| Crystal | Symmetry | Case | Method | Shortest I-Ru interatomic distance [angstrom] | Shortest I-Al interatomic distance [angstrom] | I offset from the closest perfect-lattice Al position (a vacancy) [angstrom] |
|---|---|---|---|---|---|---|
| RuAl | Pm3̄m, #221 | iodine trapped by the aluminum vacancy, I coordinated by 8 Ru and 6 Al | r2SCAN | 2.58 | 3.10 | 0.00 |